DFT results

- gas-phase reaction TiF(OMe)3 → Ti(OMe)3 + F: a collision-limit estimate on ωB97M-V//PBE0-D3(BJ) (remark: not checked against measurements) log10 of an upper bound on the high-pressure rate constant in s⁻¹ (200 °C) -42.9, log10 of an upper bound on the high-pressure rate constant in s⁻¹ (300 °C) -32.3, log10 of an upper bound on the high-pressure rate constant in s⁻¹ (400 °C) -24.8
- SiO2/Si3N4, N atom (bonded to 2 Si at 1.61 to 1.64 Å with an angle of 117°; 0.0 Å from the defect's centre; 4.4 Å into the amorphous Si3N4 from the interface) at an N dangling bond (backed by two Si) (charge -1; 4.4 Å into the amorphous Si3N4 from the interface) in a stack: PBEsol ΔSCF on HSE06 geometries (remark: atoms' shifts narrowly missed their lab check; one small model of the interface) core-level N 1s binding-energy shift (relative to the mean line inside the amorphous Si3N4 without the defect) -2.43 eV, initial-state part of the N 1s shift (relative to the mean line inside the amorphous Si3N4 without the defect) -2.35 eV, final-state (screening) part of the N 1s shift (relative to the mean line inside the amorphous Si3N4 without the defect) -0.08 eV